{"compound": "Nb3Pd deposited on a-HfSiO4", "method": "r2SCAN with HSE06 band edges", "remark": "a learned potential made the glass; doubtful", "hole barrier [eV]": 4.521}
{"compound": "P42/mnm RuO2(110) on P4/nmm Ba2OTe(001)", "method": "r2SCAN+rVV10", "remark": "this method failed a lab check: work of separation", "work of separation [J/m²]": 0.80}